Computed values

The etch step (*Si)GeH3 + H2O(g) → *SiH + GeH3(OH)(g) (H2O breaking the last Ge-Si back bond) on Si(111) with a monolayer of H (one on each outermost Si atom) (computational cell spanning 1.15 nm² in the surface plane) was studied in RPBE//r2SCAN+rVV10 (remark: r2SCAN+rVV10 missed its lab check on barriers), where its activation barrier relative to the adsorbed reactants equals 1.81 eV, its saddle-point energy relative to the separated-reactant asymptote equals 1.87 eV, its E(TS) − E(adsorbed products) equals 1.59 eV and its overall energy barrier (largest increase from any state to a subsequent one, including desorption) equals 1.87 eV.
The etch step (*O)2SiF2 + NH3(g) → (*O)SiF2(NH2) + *OH (NH3 breaking the Si-O back bond) on geminal-silanol-terminated α-quartz SiO₂(0001) (9.7 OH nm⁻²) (computational cell spanning 1.44 nm² in the surface plane) was studied in rev-vdW-DF2//r2SCAN+rVV10 (remark: r2SCAN+rVV10 missed its lab check on barriers; a higher saddle may lie on the way), where its activation barrier relative to the adsorbed reactants equals 1.61 eV, its saddle-point energy relative to the separated-reactant asymptote equals 0.82 eV and its activation energy of the reverse reaction equals 0.27 eV.